Calculated properties

Q: What does r²SCAN give for a (010) slab of orthorhombic InHg2CuS4 (Pmn21, orthorhombic)?
A: The specific surface energy is 0.25 J/m2.